First-principles data

HSE06 predicts that HfTiFe3As2 (hafnium titanium iron arsenide) (space group R3m) has a formation energy of -0.14 eV/atom.